DFT results

[DFT-PBEsol] CsNa₂SbSe₄ (I4̄2m): bulk modulus B0 = 18 GPa
[DFT (r2SCAN)] MoV₃C₄ (Pmm2): volume = 12 Å³/atom
[MACE-MPA-0 (machine-learned potential)] PbCdSn₂S₄ (P2/m): bulk modulus B0 = 57 GPa
[DFT-PBEsol] MgZnTe₂ (Pmc2₁), +1.2% biaxial strain in the (100) plane (remark: without LO-TO splitting): highest-frequency Γ mode without LO–TO splitting = 254 cm⁻¹
[DFT (r2SCAN)] K4NaAg3O4 (I-42m) (remark: doubtful): mean high-frequency relative permittivity = 4.553, long-wavelength refractive index n∞ averaged over polarisation directions = 2.134
[RPA@r2SCAN] Mo₂PtAg (Pmm2): formation energy = 0.1 eV/atom
[r2SCAN+D3(BJ)] Ca2Cd3Se4Te (Cm): calculated bandgap = 1.0 eV
[DFT-PBEsol] VTiCN (P2/m): unit-cell edge length a = 5.104 Å, cell length b = 2.946 Å, unit-cell parameter c = 5.105 Å, crystal density = 5.731 g/cm3, mean nearest-neighbour distance = 2.072 Å, β (conventional cell) = 109.6 degrees